DFT results

compound & symmetry & functional & result \\
\hline
orthorhombic La$_2$Ir intermetallic & Pnma, #62 & DFT-r2SCAN & PDOS(E$_F$) of lanthanum 5d orbitals per eV per atom of La 0.74; PDOS(E$_F$) of lanthanum 4f orbitals per eV per atom of La 0.071; PDOS(E$_F$) of iridium 5d orbitals per eV per atom of Ir 0.11 \\
RbPuGeS4 & P-1 & r²SCAN+rVV10 & μ$_{0M}$ 0.31 T \\